DFT results

We ran r2SCAN+rVV10 on CaIn6Te10 in C2 and found that its occupied Te 5p band center relative to the valence band maximum is -2.13 eV.
When Rb2ScNpTe4 in P2/m is calculated with r2SCAN+rVV10, the occupied Np 5f band center relative to the valence band maximum is -0.77 eV, the electron occupation of the 5s subshell per tellurium atom is 1.7, the occupied Te 5s band center relative to the valence band maximum is -10.79 eV, the electron occupation of the 5p subshell per tellurium atom is 4.8 and the occupied Te 5p band center relative to the valence band maximum is -2.44 eV.